DFT results

According to HSE, Ba(N3)2 (barium diazide) (No. 139) (remark: without LO-TO splitting) has an ω_max(Γ) of 2219 cm-1.

In experiments on ZrO2 (monoclinic, P21/c), the cohesive energy is 7.63 eV per atom (atomization enthalpy at 298 K, thermochemical cycle). In experiments on ZrO2 (phase not stated), the density is 6.1 g/cm³ (ceramic, approximate value). According to r²SCAN, ZrO2 (zirconium(IV) oxide) (No. 11) has a density ρ of 5.77 g/cm³ and a cohesive energy E_c of 7.51 eV per atom.

At the GGA-PBE level, YSeI (No. 59) shows an electron effective mass of 1.30 mₑ.

At the r2SCAN+rVV10 level, ScHf2Se6 (No. 162) shows a density ρ of 6.53 g/cm³, a ΔE vs. competing phases of 61 meV per atom, a cohesive energy E_c of 5.28 eV per atom and a DOS at the Fermi level of 0.31 per eV per atom.

At the r²SCAN level, Li3Ti2GeB3O12 (No. 82) shows an atomic volume of 10.5 Å³/atom.

At the DD-r2SCANH with spin-orbit coupling level, Sr2ScO3Cl (P4/nmm) shows a lowest direct band-to-band transition energy minus band gap in DD-r2SCANH of 0.29 eV.

According to DD-r2SCANH with spin-orbit coupling, KTlCl2 (I4/mmm) has a calculated bandgap of 4.72 eV.

According to r²SCAN, MgCdSn2P4 (No. 82) has a formation energy per atom of -0.30 eV per atom.

According to r2SCAN+rVV10, Zr2CCl2 (R-3m) has a magnetic moment per atom of 0.00 μ_B/atom.

According to r²SCAN, Zr2TcIr (No. 225) has an atomic volume of 17.6 Å³/atom.

According to r²SCAN, Cu2BeSiSe4 (No. 121) has a magnetic moment per atom of 0.00 μ_B/atom.

At the r2SCAN with independent particles and HSE06's gap, at 589 nm level, RbMoAsO6 (No. 46) shows a refractive-index anisotropy Δn at 589 nm (when below the direct energy gap) of 0.099 and a refractive index at 589 nm (for photon energies below the direct gap) of 2.23.

According to r²SCAN, BeSnF4 (No. 20) has a maximum electromechanical coupling coefficient k_t² of 0.5 %, a d_33,max of 3.4 pC/N, a highest longitudinal piezoelectric stress constant of 0.12 C/m², a highest e31,f of a substrate-clamped film of 0.18 C/m², a maximum longitudinal piezoelectric voltage coefficient of 47.0 mV m/N and a max. harvester FoM e31,f²/ε of 0.4 GPa.

According to GGA-PBEsol, BaMgGa (No. 129) has a formation energy per atom of -0.33 eV per atom.

According to linear response in PBEsol, ZrGa (No. 141) has an electron-phonon mass enhancement parameter λ of 0.25.

At the r2SCAN+rVV10 level, Nb3Co3Sb4 (No. 220) shows a formation energy per atom of -0.13 eV per atom.